Calculated properties

Within HSE06 on r²SCAN geometries, an O atom (neighbours Ga at 1.84 Å (which has 3 O), Ga at 1.85 Å (4 O), Zn at 1.99 Å (4 O), Zn at 2.47 Å (5 O); 2.96 Å from the defect) at an O vacancy (charge +1; the missing O was bonded to 2 Ga and 1 Zn; nearest metals Ga at 1.6 Å, Ga at 1.9 Å, Zn at 2.2 Å, Zn at 3.0 Å and Zn at 3.4 Å) in a-Ga-Zn-O (cation ratio Ga:Zn = 1:5) (remark: a learned potential made the glass; the structure isn't a minimum in HSE06; this form is never the stable one in HSE06) is found to have a s-channel spin population in the atom's projector augmented-wave sphere of 0.003 electrons and an α minus β p-electron population in the atom's PAW sphere of 0.047 electrons. An O atom (neighbours Ga at 1.97 Å (which has 5 O), Zn at 1.97 Å (4 O), In at 2.07 Å (4 O), In at 2.56 Å (4 O); 2.75 Å from the defect) at an O vacancy (charge +1; the missing O was bonded to 3 In and 1 Zn; nearest metals Zn at 1.9 Å, In at 2.0 Å, In at 2.4 Å, In at 2.7 Å and Zn at 3.5 Å) in amorphous In-Ga-Zn oxide (In:Ga:Zn = 2:1:1) was studied in LAK on r²SCAN geometries (remark: a learned potential made the glass; this form is never the stable one in HSE06), where its s-channel spin population in the atom's projector augmented-wave sphere equals 0.005 electrons and its α minus β p-electron population in the atom's PAW sphere equals 0.070 electrons. Within LAK on r²SCAN geometries, an O atom (neighbours Ga at 2.00 Å (which has 4 O), Ga at 2.01 Å (5 O), In at 2.18 Å (4 O), In at 2.24 Å (4 O); 3.16 Å from the defect) at an O vacancy (charge +1; the missing O was bonded to 2 In and 2 Zn; nearest metals In at 2.2 Å, Zn at 2.4 Å, In at 2.5 Å, Zn at 2.6 Å and Ga at 3.7 Å) in amorphous InGaZnO4 of low density (5.24 g/cm³) (remark: a learned potential made the glass; this form is never the stable one in HSE06) is found to have a s-channel spin population in the atom's projector augmented-wave sphere of 0.015 electrons and an α minus β p-electron population in the atom's PAW sphere of 0.112 electrons. Within HSE06 on r²SCAN geometries, a Zn atom (neighbours O at 1.90, 1.99, 2.02 and 2.31 Å; nearest metal Zn at 2.87 Å; 2.35 Å from the defect) at interstitial H (charge 0; as H on metal; nearest metals Zn at 1.7 Å, In at 2.2 Å, Zn at 2.4 Å, Zn at 2.6 Å and Zn at 3.2 Å) in amorphous In-Ga-Zn-O (In:Ga:Zn = 1:1:2) (remark: a learned potential made the glass; the structure isn't a minimum in HSE06; this form is never the stable one in HSE06) is found to have a s-channel spin population in the atom's projector augmented-wave sphere of -0.002 electrons, an α minus β p-electron population in the atom's PAW sphere of -0.002 electrons and a net spin of d character in the atom's projector augmented-wave sphere of 0.004 electrons. An In atom (neighbours O at 2.06, 2.08, 2.17, 2.19 and 2.24 Å; nearest metal In at 3.09 Å; 2.48 Å from the defect) at interstitial H (charge 0; as H on metal; nearest metals In at 2.0 Å, In at 2.2 Å, Ga at 2.3 Å, In at 2.5 Å and In at 3.3 Å) in amorphous In-Ga-Zn oxide (In:Ga:Zn = 4:2:3) was studied in HSE06 on r²SCAN geometries (remark: a learned potential made the glass; this form is never the stable one in HSE06), where its s-channel spin population in the atom's projector augmented-wave sphere equals -0.002 electrons, its α minus β p-electron population in the atom's PAW sphere equals -0.003 electrons and its net spin of d character in the atom's projector augmented-wave sphere equals 0.000 electrons. Within r²SCAN, a Ga atom (neighbours O at 1.88, 1.89, 1.90 and 2.10 Å; nearest metal Ga at 2.74 Å; 1.93 Å from the defect) with the most spin in its sphere at an O vacancy (charge +1; the missing O was bonded to 3 Ga and 1 Zn; nearest metals Ga at 1.6 Å, Ga at 1.9 Å, Zn at 2.6 Å, Ga at 2.8 Å and Ga at 3.6 Å) in a-Ga-Zn-O (cation ratio Ga:Zn = 5:1) (remark: a learned potential made the glass; this form is never the stable one in HSE06) is found to have a s-channel spin population in the atom's projector augmented-wave sphere of 0.053 electrons, an α minus β p-electron population in the atom's PAW sphere of 0.078 electrons and a net spin of d character in the atom's projector augmented-wave sphere of 0.014 electrons. Within r²SCAN, a Ga atom (neighbours O at 1.82, 1.85, 1.86 and 1.93 Å; nearest metal Ga at 2.83 Å; 4.56 Å from the defect) at an O vacancy (charge +1; the missing O was bonded to 2 Ga and 1 Zn; nearest metals Ga at 1.8 Å, Zn at 2.1 Å, Ga at 2.6 Å, Zn at 3.2 Å and Ga at 3.5 Å) in a-Ga-Zn-O (cation ratio Ga:Zn = 1:1) (remark: a learned potential made the glass; this form is never the stable one in HSE06) is found to have a s-channel spin population in the atom's projector augmented-wave sphere of 0.005 electrons, an α minus β p-electron population in the atom's PAW sphere of 0.005 electrons and a net spin of d character in the atom's projector augmented-wave sphere of 0.001 electrons. Within r²SCAN, a Ga atom (neighbours O at 1.87, 1.90, 1.91 and 1.94 Å; nearest metal Ga at 2.69 Å; 1.67 Å from the defect) at an O vacancy (charge +1; the missing O was bonded to 2 Ga; nearest metals Ga at 1.7 Å, Ga at 1.9 Å, Ga at 3.0 Å, Ga at 3.5 Å and Ga at 3.6 Å) in amorphous Ga2O3 (remark: a learned potential made the glass; this form is never the stable one in HSE06) is found to have a s-channel spin population in the atom's projector augmented-wave sphere of 0.008 electrons, an α minus β p-electron population in the atom's PAW sphere of 0.018 electrons and a net spin of d character in the atom's projector augmented-wave sphere of 0.010 electrons. Within LAK on r²SCAN geometries, an O atom (neighbours Zn at 1.92 Å (which has 4 O), Zn at 1.94 Å (4 O), In at 2.20 Å (4 O), In at 2.30 Å (6 O); 2.79 Å from the defect) at an O vacancy (charge +1; the missing O was bonded to 1 In, 1 Ga and 2 Zn; nearest metals Ga at 1.9 Å, In at 2.0 Å, Zn at 2.0 Å, Zn at 2.8 Å and Zn at 2.9 Å) in amorphous In-Ga-Zn-O (In:Ga:Zn = 5:1:6) (remark: a learned potential made the glass; it may ionize in a larger cell; this form is never the stable one in HSE06) is found to have a s-channel spin population in the atom's projector augmented-wave sphere of 0.004 electrons and an α minus β p-electron population in the atom's PAW sphere of 0.043 electrons. Within LAK on r²SCAN geometries, an O atom (neighbours Ga at 1.94 Å (which has 5 O), In at 2.04 Å (3 O), In at 2.29 Å (7 O); 4.13 Å from the defect) at an O vacancy (charge +1; the missing O was bonded to 1 In and 2 Ga; nearest metals Ga at 1.5 Å, Ga at 2.1 Å, In at 2.2 Å, Ga at 3.4 Å and Ga at 3.4 Å) in a-In-Ga-O (cation ratio In:Ga = 1:2) (remark: a learned potential made the glass; this form is never the stable one in HSE06) is found to have a s-channel spin population in the atom's projector augmented-wave sphere of 0.002 electrons and an α minus β p-electron population in the atom's PAW sphere of 0.058 electrons. An In atom (neighbours O at 2.09, 2.10, 2.11, 2.16 and 2.22 Å; nearest metal Zn at 2.98 Å; 4.83 Å from the defect) at an O vacancy (charge +1; the missing O was bonded to 1 Ga and 2 Zn; nearest metals Ga at 1.8 Å, Zn at 2.0 Å, Zn at 2.3 Å, Zn at 3.1 Å and Zn at 3.1 Å) in amorphous In-Ga-Zn oxide (In:Ga:Zn = 1:1:4) was studied in LAK on r²SCAN geometries (remark: a learned potential made the glass; this form is never the stable one in HSE06), where its s-channel spin population in the atom's projector augmented-wave sphere equals 0.003 electrons, its α minus β p-electron population in the atom's PAW sphere equals 0.002 electrons and its net spin of d character in the atom's projector augmented-wave sphere equals 0.001 electrons. Within LAK on r²SCAN geometries, an O atom (neighbours In at 2.10 Å (which has 5 O), In at 2.12 Å (3 O), In at 2.21 Å (5 O), In at 2.37 Å (5 O); 4.89 Å from the defect) at an O vacancy holding one H (charge 0; as H on metal; the missing O was bonded to 2 In and 1 Ga; nearest metals Ga at 1.9 Å, In at 2.2 Å, In at 2.3 Å, In at 3.4 Å and In at 3.5 Å) in a-In-Ga-O (cation ratio In:Ga = 2:1) (remark: a learned potential made the glass; this form is never the stable one in HSE06) is found to have a s-channel spin population in the atom's projector augmented-wave sphere of 0.007 electrons and an α minus β p-electron population in the atom's PAW sphere of 0.076 electrons. Within r²SCAN, a Ga atom (neighbours O at 1.84, 1.85 and 1.87 Å; nearest metal Ga at 2.59 Å; 1.94 Å from the defect) with the most spin in its sphere at an O vacancy holding one H (charge 0; as H on metal; the missing O was bonded to 2 Ga and 1 Zn; nearest metals Ga at 1.6 Å, Ga at 1.9 Å, Zn at 2.2 Å, Ga at 3.2 Å and Ga at 3.3 Å) in amorphous In-Ga-Zn-O (In:Ga:Zn = 1:3:2) (remark: a learned potential made the glass; this form is never the stable one in HSE06) is found to have a s-channel spin population in the atom's projector augmented-wave sphere of 0.112 electrons, an α minus β p-electron population in the atom's PAW sphere of 0.115 electrons and a net spin of d character in the atom's projector augmented-wave sphere of 0.008 electrons. Within r²SCAN, an In atom (neighbours O at 2.09, 2.13, 2.15, 2.15 and 2.23 Å; nearest metal Zn at 3.01 Å; 4.16 Å from the defect) at an O vacancy (charge +1; the missing O was bonded to 2 In, 1 Ga and 1 Zn; nearest metals In at 2.4 Å, In at 2.4 Å, Zn at 2.5 Å, Ga at 2.7 Å and Ga at 3.2 Å) in amorphous In-Ga-Zn-O (In:Ga:Zn = 2:1:3) (remark: a learned potential made the glass; it may ionize in a larger cell; this form is never the stable one in HSE06) is found to have a s-channel spin population in the atom's projector augmented-wave sphere of 0.002 electrons, an α minus β p-electron population in the atom's PAW sphere of 0.001 electrons and a net spin of d character in the atom's projector augmented-wave sphere of 0.001 electrons. A Ga atom (neighbours O at 1.82, 1.83 and 1.88 Å; nearest metal Ga at 3.04 Å; 1.84 Å from the defect) with the most spin in its sphere at an O vacancy (charge +1; the missing O was bonded to 1 Ga and 2 Zn; nearest metals Ga at 1.8 Å, Zn at 2.0 Å, Zn at 2.2 Å, In at 2.9 Å and Ga at 3.4 Å) in amorphous In-Ga-Zn-O (In:Ga:Zn = 5:1:3) was studied in r²SCAN (remark: a learned potential made the glass; this form is never the stable one in HSE06), where its s-channel spin population in the atom's projector augmented-wave sphere equals 0.048 electrons, its α minus β p-electron population in the atom's PAW sphere equals 0.071 electrons and its net spin of d character in the atom's projector augmented-wave sphere equals 0.011 electrons. Within LAK on r²SCAN geometries, a Zn atom (neighbours O at 1.92, 2.00, 2.02 and 2.04 Å; nearest metal Zn at 2.74 Å; 2.19 Å from the defect) at an O vacancy (charge +1; the missing O was bonded to 1 Ga and 3 Zn; nearest metals Zn at 1.6 Å, Zn at 1.9 Å, Zn at 2.2 Å, Ga at 3.2 Å and Zn at 3.2 Å) in a-Ga-Zn-O (cation ratio Ga:Zn = 1:2) (remark: a learned potential made the glass; this form is never the stable one in HSE06) is found to have a s-channel spin population in the atom's projector augmented-wave sphere of 0.003 electrons, an α minus β p-electron population in the atom's PAW sphere of 0.006 electrons and a net spin of d character in the atom's projector augmented-wave sphere of 0.013 electrons.